cation-codoped polar orthorhombic HfO$_{2}$ containing Si (6.25% of cation sites) and Ti (6.25% of cation sites), σ = 0, single SQS configuration, Hf$_{28}$Si$_{2}$Ti$_{2}$O$_{64}$; r²SCAN (remark: not checked against measurements; the polar phase is strongly distorted; uncertain, as one strain is very soft); Hill bulk modulus: 152 GPa; Hill shear modulus: 67 GPa
cation-codoped polar orthorhombic Hf$_{0.5}$Zr$_{0.5}$O$_{2}$ containing Y (12.5% of cation sites) and Mo (6.25% of cation sites), σ = 0, single SQS configuration, Hf$_{13}$Zr$_{13}$Y$_{4}$Mo$_{2}$O$_{64}$; GGA-PBEsol (remark: not checked against measurements); Hill bulk modulus: 182 GPa; Hill shear modulus: 91 GPa